{"compound": "tetragonal Zr-Nb-Pd compound Zr₄NbPd₃", "space_group": "P4/mmm, No. 123", "system": "(1 1 0) slab, 9.6 Å film", "method": "r²SCAN+D3(BJ)", "surface energy [J/m^2]": 2.0}
{"compound": "ScZnIn", "space_group": "P63mc", "system": "(11-20) surface, 4.5 Å film", "method": "HSE06", "remark": "doubtful: it includes the strain energy of another functional's geometry", "surface energy [J/m^2]": 1.1}
{"compound": "tetragonal Zr-In-Al compound Zr₂InAl", "space_group": "I4/mmm, No. 139", "system": "(1 0 0) slab, 6.5 Å film", "method": "PBEsol", "surface energy [J/m^2]": 1.6}
{"compound": "monoclinic Fe-Ir compound Fe₂Ir", "space_group": "C2/m, No. 12", "system": "(1 0 0) slab, 4.2 Å film", "method": "BEEF-vdW", "remark": "doubtful: it includes the strain energy of another functional's geometry", "surface energy [J/m^2]": 2.6}
{"compound": "tetragonal La-Ir-Sn compound LaIrSn₃", "space_group": "I4mm, No. 107", "system": "(1 0 0) slab, 9.5 Å film", "method": "optPBE-vdW", "remark": "doubtful: it includes the strain energy of another functional's geometry", "surface energy [J/m^2]": 0.7}
{"compound": "Au9Sn", "space_group": "C2/m", "system": "(100) surface, 14.0 Å film", "method": "HSE06", "remark": "doubtful: it includes the strain energy of another functional's geometry", "surface energy [J/m^2]": 0.9}
{"compound": "Y5RuIr4", "space_group": "P4/mmm", "system": "(110) surface, 7.2 Å film", "method": "r²SCAN+SOC", "remark": "doubtful: it includes the strain energy of another functional's geometry", "surface energy [J/m^2]": 1.6}
{"compound": "Ta2BP", "space_group": "P63/mmc", "system": "(11-20) surface, 8.3 Å film", "method": "r2SCAN", "surface energy [J/m^2]": 3.3}
{"compound": "In2GaP2Sb", "space_group": "I-4m2", "system": "(100) surface, 8.4 Å film", "method": "PBEsol", "surface energy [J/m^2]": 0.5}
{"compound": "HfCo6Si6", "space_group": "P6/mmm", "system": "(10-11) surface, 7.3 Å film", "method": "r²SCAN+rVV10", "surface energy [J/m^2]": 2.5}
{"compound": "rhombohedral Ti-Ta-Ru-Al compound TiTa₂Ru₄Al", "space_group": "R3̄m, No. 166", "system": "(112̄0) slab, 10.9 Å film", "method": "WC", "remark": "doubtful: it includes the strain energy of another functional's geometry", "surface energy [J/m^2]": 2.8}
{"compound": "orthorhombic lead tin sulfide Pb₂SnS₃", "space_group": "Imm2, No. 44", "system": "(1 0 0) slab, 8.3 Å film", "method": "HSE06", "surface energy [J/m^2]": 0.2}
{"compound": "rhombohedral Cd₂Hg₃S₂Te₃", "space_group": "R3m, No. 160", "system": "(112̄0) slab, 6.6 Å film", "method": "SCAN+rVV10", "remark": "doubtful: it includes the strain energy of another functional's geometry", "surface energy [J/m^2]": 0.3}
{"compound": "monoclinic Pt-Cu-Ga compound Pt₄CuGa", "space_group": "C2/m, No. 12", "system": "(1 0 0) slab, 16.5 Å film", "method": "HSE06", "remark": "doubtful: it includes the strain energy of another functional's geometry", "surface energy [J/m^2]": 1.8}
{"compound": "HfTiAg2", "space_group": "P4mm", "system": "(110) surface, 4.7 Å film", "method": "r2SCAN", "surface energy [J/m^2]": 1.6}
{"compound": "tetragonal Ti-Nb-Ga compound TiNb₂Ga₂", "space_group": "P4/mbm, No. 127", "system": "(1 0 1) slab, 12.4 Å film", "method": "MACE-MPA-0 (machine-learned potential)", "surface energy [J/m^2]": 2.1}
{"compound": "Sc4Pd2Ag", "space_group": "R-3m", "system": "(0001) surface, 7.4 Å film", "method": "PBEsol", "surface energy [J/m^2]": 1.1}
{"compound": "InNaO₆Si₂ clinopyroxene", "system": "(0 0 1) slab, 10.3 Å film", "method": "r2SCAN", "surface energy [J/m^2]": 1.4}
{"compound": "tetragonal tungsten molybdenum silicide WMo₄Si₃", "space_group": "I4/mcm, No. 140", "system": "(1 0 1) slab, 6.6 Å film", "method": "PBEsol", "surface energy [J/m^2]": 2.6}
{"compound": "tetragonal Mg-Y compound MgY₂", "space_group": "P4/mmm, No. 123", "system": "(1 1 0) slab, 7.8 Å film", "method": "WC", "remark": "doubtful: it includes the strain energy of another functional's geometry", "surface energy [J/m^2]": 1.1}
{"compound": "orthorhombic AsBaF", "space_group": "Cmcm, No. 63", "system": "(0 0 1) slab, 4.3 Å film", "method": "LDA", "remark": "doubtful: it includes the strain energy of another functional's geometry", "surface energy [J/m^2]": 0.6}
{"compound": "trigonal lithium rhodium sulfide LiRhS₂", "space_group": "P3̄m1, No. 164", "system": "(101̄0) slab, 9.3 Å film", "method": "r2SCAN", "surface energy [J/m^2]": 1.0}
{"compound": "tetragonal Hf-Bi compound Hf₅Bi₄", "space_group": "I4/m, No. 87", "system": "(0 0 1) slab, 3.8 Å film", "method": "HSE06", "remark": "doubtful: it includes the strain energy of another functional's geometry", "surface energy [J/m^2]": 1.2}
{"compound": "KGaH2", "space_group": "Cmcm", "system": "(001) surface, 9.0 Å film", "method": "PBEsol", "surface energy [J/m^2]": 0.5}